We ran SG4 on rhombohedral BeHg$_3$S$_2$Te$_2$ (#160) (remark: without LO-TO splitting) and found that its highest zone-center phonon frequency is 581 cm⁻¹.
When monoclinic W$_2$Ge$_3$ (#12) is calculated with PET-OMAD-S (machine-learned potential) (remark: without LO-TO splitting), the highest zone-center phonon frequency is 283 cm⁻¹.
When hexagonal LaSH (#187) is calculated with WC (remark: without LO-TO splitting), the highest zone-center phonon frequency is 1132 cm⁻¹.
We ran MACE-MPA-0 (machine-learned potential) on hexagonal Nb$_2$Cu$_3$Ti (#194) (remark: without LO-TO splitting) and found that its highest zone-center phonon frequency is 311 cm⁻¹.
We ran GGA-PBEsol on cubic PdSi$_2$ (#225) (remark: without LO-TO splitting) and found that its highest zone-center phonon frequency is 271 cm⁻¹.
We ran SevenNet-0 (machine-learned potential) on monoclinic PbSi$_6$C$_3$Ge$_4$ (#8) (remark: without LO-TO splitting) and found that its highest zone-center phonon frequency is 694 cm⁻¹.
We ran GGA-PBEsol on tetragonal AlGeTaO₆ (P4₂nm) (remark: without LO-TO splitting) and found that its highest zone-center phonon frequency is 855 cm⁻¹.
We ran PET-OMat-S (machine-learned potential) on La3GeN (Pm-3m) (remark: without LO-TO splitting) and found that its highest zone-center phonon frequency is 335 cm⁻¹.